With PBEsol ΔSCF on r2SCAN+rVV10 geometries, we obtain for a surface Si atom (bonded to 3 O, and to O of the adsorbate; 1.6 Å below the adsorbate-free surface's top heavy atom) beside reacted O3 (split into H2NO (with NH2 from the slab, with no bond to the surface) and O2 (on Si)) on α-cristobalite SiO2(101) with 4.9 NH2 per nm² (coverage 0.61 per nm²) (remark: its lab check passed, but had no case like this; one of several forms of this termination; the surface is metastable, as it has a lower form; other products may be lower) a BE(Si 2p3/2) relative to E_vac of the surface prior to adsorption (single-line experimental calibration) of 106.87 eV and a binding energy offset of the silicon 2p3/2 photoemission peak from the substrate's own peak of 0.08 eV.
Calculations on a surface Si atom (bonded to Si and 2 Ge, and to P of the adsorbate; 0.7 Å below the adsorbate-free surface's top heavy atom) beside intact adsorbed PH3 on bare Si0.5Ge0.5(100), with buckled dimers (p(2×2)) (coverage 0.82 per nm²) with HSE06 ΔSCF on r2SCAN+rVV10 geometries (remark: its lab check passed, but had no case like this; one random arrangement of the alloy) yield a BE(Si 2p3/2) relative to E_vac of the surface prior to adsorption (single-line experimental calibration) of 104.69 eV and a binding energy offset of the silicon 2p3/2 photoemission peak from the substrate's own peak of 0.46 eV.
With HSE06 ΔSCF on r2SCAN+rVV10 geometries, we obtain for a Si atom (bonded to C and 3 Cl, and to O of the surface) of intact adsorbed SiMeCl3 on amorphous HfO2 with 6.7 OH per nm² (coverage 0.84 per nm²) (remark: its lab check passed, but had no case like this; one small patch, and a learned potential made the glass; at best metastable, as a reacted form is lower; a bond of the surface opens) a BE(Si 2p3/2) relative to E_vac of the surface prior to adsorption (single-line experimental calibration) of 107.31 eV.
Calculations on a surface Si atom (bonded to 3 Si, and to Br of the adsorbate; 0.1 Å below the adsorbate-free surface's top heavy atom) beside reacted Br2 (split into 2 × Br (on Si)) on hydrogen-passivated Si(111) surface with one H per outermost Si atom (coverage 0.87 per nm²) with PBEsol ΔSCF on r2SCAN+rVV10 geometries (remark: its lab check passed, but had no case like this; other products may be lower) yield a BE(Si 2p3/2) relative to E_vac of the surface prior to adsorption (single-line experimental calibration) of 104.79 eV and a binding energy offset of the silicon 2p3/2 photoemission peak from the substrate's own peak of 0.66 eV.
Calculations on a Si atom (bonded to 2 H and 2 N, and to O of the surface) of intact adsorbed SiH2(NHtBu)2 on clean m-ZrO₂(1̄11) (coverage 0.75 per nm²) with HSE06 ΔSCF on r2SCAN+rVV10 geometries (remark: its lab check passed, but had no case like this) yield a BE(Si 2p3/2) relative to E_vac of the surface prior to adsorption (single-line experimental calibration) of 106.64 eV.
Calculations on a surface Si atom (bonded to Si and 4 Ti, and to Ti of the adsorbate; 0.1 Å below the adsorbate-free surface's top heavy atom; one of 2 alike) beside intact adsorbed TiF4 on clean C54-TiSi₂(001) slab (coverage 0.64 per nm²) with r2SCAN ΔSCF on r2SCAN+rVV10 geometries (remark: its lab check passed, but had no case like this; the thin slab distorts; the surface is metastable, as it has a lower form) yield a binding energy of the Si 2p3/2 photoemission line (zero at the Fermi level, calibrated using one measured line) of 98.90 eV, a binding energy offset of the silicon 2p3/2 photoemission peak from the substrate's own peak of -0.07 eV, an initial-state contribution to the Si 2p3/2 core-level shift relative to the substrate peak of 0.04 eV and a final-state contribution to the Si 2p3/2 core-level shift relative to the substrate peak of -0.11 eV.
With r2SCAN ΔSCF on r2SCAN+rVV10 geometries, we obtain for a Si atom (in SiH3; bonded to 3 H, and to N of the surface) of reacted SiH4 (split into SiH3 (on N) and H (on Si)) on bare (101̄0) β-Si₃N₄ (coverage 0.76 per nm²) (remark: its lab check passed, but had no case like this; other products may be lower) a BE(Si 2p3/2) relative to E_vac of the surface prior to adsorption (single-line experimental calibration) of 106.51 eV, a binding energy offset of the silicon 2p3/2 photoemission peak from the substrate's own peak of -0.88 eV, an initial-state contribution to the Si 2p3/2 core-level shift relative to the substrate peak of -1.32 eV and a final-state contribution to the Si 2p3/2 core-level shift relative to the substrate peak of 0.44 eV.
With HSE06 ΔSCF on r2SCAN+rVV10 geometries, we obtain for a Si atom (bonded to 3 O of the surface) of reacted SiCl2 (split into Si (on O) and 2 × Cl (on Al)) on clean α-Al₂O₃(0001) (coverage 0.73 per nm²) (remark: its lab check passed, but had no case like this; other products may be lower) a BE(Si 2p3/2) relative to E_vac of the surface prior to adsorption (single-line experimental calibration) of 106.47 eV.
With PBEsol ΔSCF on r2SCAN+rVV10 geometries, we obtain for a Si atom (bonded to 4 F, and to O of the surface) of intact adsorbed SiF4 on TiO₂(001) (anatase, hydroxylated, terminal OH at 4.7 nm⁻²) (coverage 0.78 per nm²) (remark: its lab check passed, but had no case like this; the real surface's full reconstruction is left out) a BE(Si 2p3/2) relative to E_vac of the surface prior to adsorption (single-line experimental calibration) of 108.97 eV.
With r2SCAN ΔSCF on r2SCAN+rVV10 geometries, we obtain for a surface Si atom (bonded to 3 Co and 3 Si, and to Cl of the adsorbate; 0.1 Å below the adsorbate-free surface's top heavy atom; one of 3 alike) beside reacted SnCl4 (split into Cl2Sn (on Co and Si) and 2 × Cl (on Co and Si)) on CoSi₂(111) (bare, Si-Co-Si termination) (coverage 0.91 per nm²) (remark: its lab check passed, but had no case like this; other products may be lower) a binding energy of the Si 2p3/2 photoemission line (zero at the Fermi level, calibrated using one measured line) of 99.68 eV, a binding energy offset of the silicon 2p3/2 photoemission peak from the substrate's own peak of 0.29 eV, an initial-state contribution to the Si 2p3/2 core-level shift relative to the substrate peak of 0.31 eV and a final-state contribution to the Si 2p3/2 core-level shift relative to the substrate peak of -0.02 eV.